NbO<sub>4</sub>W (space group No. 119) (+0.8% biaxial strain in the (001) plane) was studied in r2SCAN, where its density of states within about 0.2 eV of the Fermi level equals 0.238 states/eV per atom, its energy relative to the unstrained cell equals 3.450 meV/atom and its mean in-plane stress, positive in tension equals 6.324 GPa. ordered In<sub>0.5</sub>Ga<sub>0.5</sub>N (space group No. 26) was studied in LDA (remark: doubtful: it includes the strain energy of another functional's geometry), where its formation energy equals -0.62 eV/atom. FeRu (space group No. 65) (at 12 GPa) was studied in PET-OMat-S (machine-learned potential), where its volume equals 12.5 Å³/atom. 3R-MoS2 (space group R3m) was studied in PBE+D3(BJ), where its lattice constant a equals 3.153 Å, its lattice constant c equals 17.99 Å, its density equals 5.147 g/cm³, its mean distance to the nearest neighbour equals 2.400 Å, its shortest distance from Mo to its first shell of neighbours equals 2.399 Å and its longest distance from Mo to its first shell of neighbours equals 2.400 Å. Experiment gives it a = 3.165 Å (3R) and a density of 5.0098 g/cm³ (3R, single crystal).